HSE06 ΔSCF on r²SCAN geometries run on amorphous indium gallium zinc oxide with an atomic ratio of In:Ga:Zn = 5:1:6, metal atom (of those within 4 Å) whose 1s level changes most at an O vacancy (charge +2) (remark: not checked against measurements; a learned potential made the glass; without the cell's charged background, about 0.2 eV higher per unit of positive charge; some sites include a lasting rearrangement of the glass) finished: average Zn 2p chemical shift at 8 zinc sites from the mean zinc binding energy in the defect-free film = 0.43 eV, minimum Zn 2p core-level shift (CLS) across 8 Zn sites, referenced to the mean Zn binding energy in the defect-free film = -0.32 eV, Zn 2p BE shift vs. the defect-free film's Zn mean (highest of 8 sites occupied by Zn) = 0.96 eV
LAK ΔSCF on r²SCAN geometries run on low-density amorphous InGaZnO4 (5.24 g/cm³), Zn atom (with a share of the trapped electrons; neighbours O at 1.92, 1.93 and 2.37 Å; nearest metal Ga at 2.41 Å; 1.9 Å from the defect) at an O vacancy (charge 0; the missing O was bonded to 2 Ga and 1 Zn; nearest metals Ga at 1.7 Å, Ga at 1.8 Å, Zn at 1.9 Å, Zn at 2.9 Å and Zn at 3.6 Å) (remark: not checked against measurements; a learned potential made the glass) finished: ΔE_B(Zn 2p) with respect to the pristine-film Zn average = -0.22 eV
r²SCAN ΔSCF run on Ga-Zn-O in the amorphous phase (Ga:Zn at. ratio 2:1), random atom, defect-free (remark: not checked against measurements; a learned potential made the glass) finished: Zn 2p core-level shift (CLS) from the mean Zn 2p BE of the defect-free film, maximum across 4 sites = 0.11 eV, 1σ of the Zn 2p CLS (N = 4 sites) = 0.12 eV
HSE06 ΔSCF on r²SCAN geometries run on amorphous In-Zn oxide (In:Zn = 1:5), Zn atom (neighbours O at 1.93, 1.94, 2.00 and 2.05 Å; nearest metal Zn at 2.85 Å; 2.49 Å from the defect) at interstitial H (charge +1; as a hydroxyl; nearest metals Zn at 2.5 Å, Zn at 2.5 Å, Zn at 2.6 Å, Zn at 2.7 Å and Zn at 2.8 Å) (remark: not checked against measurements; a learned potential made the glass; includes a lasting rearrangement of the glass; without the cell's charged background, about 0.2 eV higher per unit of positive charge) finished: ΔE_B(Zn 2p) with respect to the pristine-film Zn average = 0.36 eV
r²SCAN ΔSCF on HSE06 geometries run on amorphous InGaZnO4 capped with amorphous HfO2, Zn atom (bonded to 4 O at 1.89 to 2.14 Å; 2.4 Å from the defect's centre; 6.8 Å into the amorphous InGaZnO4 from the interface) at an O vacancy (charge +2; 6.5 Å into the amorphous InGaZnO4 from the interface) in a stack (remark: atoms' shifts narrowly missed their lab check; one small model of the interface) finished: Zn 2p core-level shift with respect to the mean binding energy in the interior of a-InGaZnO4 without the defect = 0.96 eV
HSE06 ΔSCF on r²SCAN geometries run on amorphous indium gallium zinc oxide with an atomic ratio of In:Ga:Zn = 1:1:4, Zn atom (neighbours O at 1.95, 1.96 and 1.98 Å; H at 1.70 Å; nearest metal Zn at 2.86 Å; 1.7 Å from the defect) at an O vacancy holding one H (charge +1; as H on metal; the missing O was bonded to 4 Zn; nearest metals Zn at 1.9 Å, Zn at 2.1 Å, Zn at 2.4 Å, Zn at 2.8 Å and Zn at 2.9 Å) (remark: not checked against measurements; a learned potential made the glass; without the cell's charged background, about 0.2 eV higher per unit of positive charge) finished: ΔE_B(Zn 2p) with respect to the pristine-film Zn average = 0.13 eV
HSE06 ΔSCF on r²SCAN geometries run on Ga-Zn-O in the amorphous phase (Ga:Zn at. ratio 1:2), Zn atom (with a share of the trapped electrons; neighbours O at 1.96, 2.07 and 2.13 Å; nearest metal Zn at 2.36 Å; 4.11 Å from the defect) at interstitial H (charge -1; as a hydroxyl; nearest metals Zn at 2.4 Å, Ga at 2.4 Å, Zn at 2.4 Å, Zn at 2.7 Å and Zn at 2.7 Å) (remark: not checked against measurements; a learned potential made the glass; metals trap two of the electrons, and in HSE06 such forms are almost never as stable as charge +1; without the cell's charged background, about 0.2 eV higher per unit of positive charge) finished: ΔE_B(Zn 2p) with respect to the pristine-film Zn average = -0.24 eV
r²SCAN ΔSCF run on amorphous indium gallium zinc oxide with an atomic ratio of In:Ga:Zn = 2:1:1, Zn atom (neighbours O at 1.92, 1.98, 1.99 and 2.06 Å; nearest metal Zn at 2.71 Å), defect-free, quenched sample 6 (remark: not checked against measurements; a learned potential made the glass) finished: ΔE_B(Zn 2p) with respect to the pristine-film Zn average = -0.02 eV